Computed values

## orthorhombic Ca1 F8 Mg2 V1 (space group Cmmm)
r2SCAN+U results
electrons per atom (filled shells, V 3d): 3.4
band centre from the valence band top (filled shells, V 3d): -0.76 eV
electrons per atom (filled shells, F 2p): 5.8
band centre from the valence band top (filled shells, F 2p): -6.23 eV

## rhombohedral Ga3 Ge1 Na3 O8 (space group R-3m)
r2SCAN meta-GGA results
electrons per atom (filled shells, Ge 4p): 1.0
band centre from the valence band top (filled shells, Ge 4p): -3.61 eV
electrons per atom (filled shells, O 2p): 5.0
band centre from the valence band top (filled shells, O 2p): -1.86 eV

## trigonal As2 Bi2 Ca3 Pd4 (space group P-3m1)
r2SCAN meta-GGA results
electrons per atom (filled shells, As 4s): 1.7
band centre from the Fermi level (filled shells, As 4s): -11.02 eV
electrons per atom (filled shells, As 4p): 4.3
band centre from the Fermi level (filled shells, As 4p): -2.92 eV

## hexagonal Au1 La3 S7 Si1 (space group P63)
r2SCAN meta-GGA results
electrons per atom (filled shells, S 3p): 4.7
band centre from the valence band top (filled shells, S 3p): -2.46 eV

## monoclinic Cl2 Fe1 (space group C2/m)
r2SCAN+U+rVV10 results
electrons per atom (filled shells, Fe 3d): 6.2
band centre from the valence band top (filled shells, Fe 3d): -3.52 eV
electrons per atom (filled shells, Cl 3p): 5.6
band centre from the valence band top (filled shells, Cl 3p): -2.85 eV

## trigonal Au6 Cs4 S5 (space group P31m)
r2SCAN+rVV10 results
electrons per atom (filled shells, Cs 5p): 6.0
band centre from the valence band top (filled shells, Cs 5p): -8.06 eV
electrons per atom (filled shells, Au 5d): 9.6
band centre from the valence band top (filled shells, Au 5d): -3.05 eV
electrons per atom (filled shells, S 3p): 4.9
band centre from the valence band top (filled shells, S 3p): -2.52 eV

## RbNbB2O6 (space group Pmn21)
r2SCAN meta-GGA results
electrons per atom (filled shells, Rb 4p): 6.0
band centre from the valence band top (filled shells, Rb 4p): -8.67 eV
electrons per atom (filled shells, Nb 4d): 2.6
band centre from the valence band top (filled shells, Nb 4d): -3.51 eV
electrons per atom (filled shells, B 2p): 1.0
band centre from the valence band top (filled shells, B 2p): -4.46 eV

## tetragonal Au1 Pd9 Sn2 (space group P4/mmm)
r2SCAN meta-GGA results
electrons per atom (filled shells, Pd 4d): 9.4
band centre from the Fermi level (filled shells, Pd 4d): -2.56 eV
electrons per atom (filled shells, Au 5d): 9.7
band centre from the Fermi level (filled shells, Au 5d): -4.10 eV
electrons per atom (filled shells, Sn 5s): 1.4
band centre from the Fermi level (filled shells, Sn 5s): -7.90 eV